DFT results

PBEsol predicts that a (100) film of AgZnVO4 (about 8 Å thick) has an electron affinity (EA) of 4.83 eV. SOGGA gives the (11-20) face of calcium niobium boride (CaNbB4) (No. 191) (6.2 Å thick) a mean density of states in a window of roughly ±0.2 eV centred on EF of 0.559 states/eV per atom. HSE06 predicts that vanadium boride (V3B2) (No. 127) has a mean density of states in a window of roughly ±0.4 eV centred on EF of 0.255 states/eV per atom. MS1 predicts that a neutral Ta antisite on the Nb site in Ta-Nb compound Ta6Nb (No. 148) (35-atom host supercell) has a mean density of states in a window of roughly ±0.4 eV centred on EF of 1.352 states/eV per atom. PBEsol predicts that the Ta-Mo compound Ta2Mo3 (No. 123) has a compression modulus of 254 GPa. r²SCAN gives the (1 0 0) face of cesium gold manganese bromide (Cs2AuMnBr6) (No. 139) (11.6 Å thick) an electron affinity (EA) of 5.55 eV. HSE06 predicts that Pb substituting for Ag in Ag2O3 (Fdd2) (1 in 12) (remark: doubtful: it includes the strain energy of another functional's geometry) has an energy of substitution of -2.37 eV. r2SCAN+D3(BJ)-ATM predicts that a neutral In antisite on the Te site in InTeI (No. 12) (36 atoms per supercell, pure elements as reference) (remark: doubtful: it includes the strain energy of another functional's geometry) has a ΔEf of 2.24 eV. PBEsol+SOC predicts that a slab cut parallel to the (010) plane of Cr-Pt compound CrPt5 (approximately 12 Å thick, with Ni on the outermost Pt sites) has a theoretical electronic band gap of 0.00 eV. optB88-vdW predicts that Al at the Ge position (site 7 of 7) in ordered Sn0.125Ge0.875 (No. 44) (substitution level 1/28) has a mean density of states in a window of roughly ±0.4 eV centred on EF of 0.141 states/eV per atom. r2SCAN+rVV10 gives the Ti-Ta-Fe-Co compound TiTaFeCo (No. 216) an E_form of -0.23 eV/atom. LDA predicts that P at the O position (3-fold site) in magnesium vanadium oxide (Mg3V2O8) (No. 166) (substitution level 1/32) has a theoretical E_gap (HOMO-LUMO) of 0.203 eV.